First-principles data

At the r2SCAN+rVV10 level, the etch step (*O)3Si(SH) + HF(g) + H2O(g) → (*O)3SiF + H2O(g) + H2S(g) (HF replacing SH, with H2O as the proton's relay) on hydroxylated α-cristobalite SiO₂(101) (4.9 OH/nm², single silanols) (1.63 nm² surface cell) shows an E_HOMO (slab, before reaction, vs. vacuum) of -7.30 eV, a slab conduction band minimum (CBM) including surface states, relative to vacuum, before reaction of -1.63 eV and a change Δp in the outward component of the cell's electric dipole moment from the starting surface to the activated complex of 0.27 e Å.
At the r2SCAN+rVV10 level, an inhibitor layer of hexafluoroacetylacetone (enol) (bound by Hhfac + NH2* → C5HO2F6* + NH3) on amorphous Si3N4 with 4.3 NH2 and 4.3 NH per nm² (1.16 nm² cell, 0.9 molecules per nm²) (remark: one patch of a glass that a learned potential made; the slab has a lower form) shows a slab E_HOMO (vacuum level = 0) of -5.09 eV and a vacuum-referenced conduction band minimum (CBM) of the slab of -3.42 eV.
At the r2SCAN+rVV10 level, the etch step (*Si)(*SiH)2SiH + HF(g) → (*Si)(*SiH)2SiF + H2(g) (HF replacing H) on (110) surface of silicon with every outermost atom terminated by a single hydrogen atom (1.25 nm² surface cell) (remark: its k-points omit Γ, so the gap may be too wide) shows an E_HOMO (slab, before reaction, vs. vacuum) of -5.31 eV, a slab conduction band minimum (CBM) including surface states, relative to vacuum, before reaction of -3.23 eV and a vacuum-referenced energy of the slab's highest occupied state after reaction and desorption of any volatile product of -5.45 eV.
At the r2SCAN+rVV10 level, a full inhibitor layer of hexamethyldisilazane (bound by SiMe3(NHSiMe3) + H* → SiC3H9* + SiC3H11N) on amorphous Al₂O₃ surface with an OH density of 7.2 nm⁻² (1.11 nm² surface unit cell, packing density 2.7 molecules/nm²) (remark: one patch of a glass that a learned potential made; the slab has a lower form; this layer may not form) shows a slab E_HOMO (vacuum level = 0) of -6.38 eV and a vacuum-referenced conduction band minimum (CBM) of the slab of -2.15 eV.
At the r2SCAN+rVV10 level, a full inhibitor layer of (dimethylamino)trimethylsilane (bound by SiMe3(NMe2) + H* → SiC3H9* + C2H7N) on hydroxylated wurtzite ZnO(0001), with 5.6 bridging OH per nm² (1.44 nm² cell, 2.8 molecules per nm²) (remark: this layer may not form) shows a slab E_HOMO (vacuum level = 0) of -4.99 eV and a vacuum-referenced conduction band minimum (CBM) of the slab of -3.34 eV.
According to r2SCAN+rVV10, the etch step (*C)3SiH + HF(g) → (*C)3SiF + H2(g) (HF replacing H) on 4H-SiC(0001), with one H on each top Si atom (0.98 nm² cell) (remark: on the hexagonally stacked one of this polytype's two terraces) has a vacuum-referenced energy of the slab's highest occupied state after reaction and desorption of any volatile product of -6.31 eV, a lowest unoccupied eigenvalue of the reacted slab, referenced to the vacuum level, with no gas-phase products present of -3.49 eV and a change in supercell dipole along the outward surface normal, from the pre-reaction surface to the post-reaction surface free of gaseous products of -0.10 e Å.
At the r2SCAN+rVV10 level, the etch step *Ga + *OH + HF(g) + H2O(g) → *Ga-F + H2O(g) + H2O(g) (HF turning OH into H2O, with H2O as the proton's relay) on GaN(10-10) surface with one OH on every surface Ga atom and one H on every surface N atom (0.99 nm² surface cell) shows an E_HOMO (slab, before reaction, vs. vacuum) of -6.52 eV, a slab conduction band minimum (CBM) including surface states, relative to vacuum, before reaction of -3.64 eV and a change Δp in the outward component of the cell's electric dipole moment from the starting surface to the activated complex of 0.24 e Å.
According to HSE06//r2SCAN+rVV10, initially bare monoclinic HfO2(-111), after adsorbing 6.9 HF per nm² (1.31 nm² cell) (remark: a rebuilt layer, which a real surface needn't reach) has a vacuum-referenced valence-band maximum (VBM) of the slab of -8.07 eV and a lowest unoccupied state of the slab, referenced to the vacuum level of -2.52 eV.
According to r2SCAN+rVV10, a neutral Ge atom on Si's site in clean Si(001)-2×1, calculated in a cell of four dimers (1.18 nm² supercell) (remark: its k-points omit Γ, so the gap may be too wide) has a highest occupied level of the slab (with Ge in the third atomic layer (between the dimer rows), relative to vacuum) of -5.33 eV, a lowest unoccupied level of the slab (with Ge in the third atomic layer (between the dimer rows), relative to vacuum) of -4.87 eV, a highest occupied level of the slab (with Ge in the third atomic layer (under a dimer row), relative to vacuum) of -5.33 eV and a lowest unoccupied level of the slab (with Ge in the third atomic layer (under a dimer row), relative to vacuum) of -4.87 eV.
According to r2SCAN+rVV10, hydroxylated TiO₂(001) (anatase), 4.7 terminal OH nm⁻² (1.28 nm² surface cell) has a vacuum-referenced valence-band maximum (VBM) of the slab of -7.97 eV and a lowest unoccupied state of the slab, referenced to the vacuum level of -5.15 eV.
According to r2SCAN+rVV10, the etch step (*Ge)(*GeH)2GeH + H2O(g) + NH3(g) → (*Ge)(*GeH)2Ge(OH) + H2(g) + NH3(g) (H2O replacing H, with NH3 as the proton's relay) on (110) surface of germanium with every outermost atom terminated by a single hydrogen atom (1.36 nm² surface cell) (remark: its k-points omit Γ, so the gap may be too wide) has an E_HOMO (slab, before reaction, vs. vacuum) of -4.97 eV, a slab conduction band minimum (CBM) including surface states, relative to vacuum, before reaction of -2.84 eV and a vacuum-referenced energy of the slab's highest occupied state after reaction and desorption of any volatile product of -5.13 eV.